cubic BaCl2 (Fm-3m) was studied in an optimally tuned hybrid (PBE-based, with a spin-orbit correction), where its min. direct gap minus E_g (optimally tuned hybrid DFT) equals 0.06 eV.
SrHgO2 (R-3m) was studied in an optimally tuned hybrid (PBE-based, with a spin-orbit correction), where its min. direct gap minus E_g (optimally tuned hybrid DFT) equals 0.22 eV.
Within an optimally tuned hybrid (PBE-based, with a spin-orbit correction), RbLaS₂ (R3̄m, rhombohedral) is found to have a min. direct gap minus E_g (optimally tuned hybrid DFT) of 0.27 eV.
Na2(ClO4)2·H2O (C2/c) was studied in an optimally tuned hybrid (PBE-based), where its min. direct gap minus E_g (optimally tuned hybrid DFT) equals 0.34 eV, its tuned fraction of short-range exact exchange equals 47.5 % and its spatial spread of the Wannier orbital on which the hybrid functional is tuned equals 2.67 Å².
Pb3GeO5 (P1) was studied in an optimally tuned hybrid (PBE-based, with a spin-orbit correction), where its min. direct gap minus E_g (optimally tuned hybrid DFT) equals 0.27 eV.
Bi₂O₂Se (I4/mmm, tetragonal) was studied in an optimally tuned hybrid (PBE-based, with a spin-orbit correction), where its min. direct gap minus E_g (optimally tuned hybrid DFT) equals 0.90 eV.
Within an optimally tuned hybrid (PBE-based), BN (P6₃/mmc, hexagonal) is found to have a min. direct gap minus E_g (optimally tuned hybrid DFT) of 0.70 eV, a tuned fraction of short-range exact exchange of 32.0 % and a spatial spread of the Wannier orbital on which the hybrid functional is tuned of 1.30 Å².
Mg3TeSe2 (Imm2) was studied in an optimally tuned hybrid (PBE-based, with a spin-orbit correction), where its min. direct gap minus E_g (optimally tuned hybrid DFT) equals 0.00 eV.
Within an optimally tuned hybrid (PBE-based), CaMg₂N₂ (P3̄m1, trigonal) is found to have a min. direct gap minus E_g (optimally tuned hybrid DFT) of 0.00 eV, a tuned fraction of short-range exact exchange of 22.0 % and a spatial spread of the Wannier orbital on which the hybrid functional is tuned of 1.65 Å².
RbSc(SO₄)₂ (P3̄c1, trigonal) was studied in an optimally tuned hybrid (PBE-based, with a spin-orbit correction), where its min. direct gap minus E_g (optimally tuned hybrid DFT) equals 0.04 eV.
SrBeSi₂N₄ (P6̄2c, hexagonal) was studied in an optimally tuned hybrid (PBE-based, with a spin-orbit correction), where its min. direct gap minus E_g (optimally tuned hybrid DFT) equals 0.00 eV.
Within an optimally tuned hybrid (PBE-based, with a spin-orbit correction), Tl₂SnBr₆ (Fm3̄m, cubic) is found to have a min. direct gap minus E_g (optimally tuned hybrid DFT) of 0.00 eV.